First-principles data

When V_O + H near the interface of a-HfO2 on a-SiO2 (distance from interface 1 into the amorphous SiO2: 5.5 Å) is calculated with hybrid DFT (HSE06) (remark: one site in one model; the passivant doesn't stay bonded at the defect; its depth differs with its charge; this method missed its lab check), the (+1/-1) charge transition level above the VBM of amorphous HfO2 is 3.67 eV.

When interstitial O atom in the vicinity of the a-HfO2/a-Al2O3 interface (0.9 Å into the amorphous HfO2 from interface 1, bonded to 1 Hf + 1 O at charge +2, bonded to 2 Al + 1 Hf at charge -2) is calculated with DFT (r2SCAN) (remark: one site in one model; a metastable level in HSE06; the glass itself may hold the carrier; not converged with the cell's size; its depth differs with its charge; the same calculation in HSE06 missed its lab check), the (-1/-2) charge transition level above the VBM of amorphous HfO2 is 0.61 eV.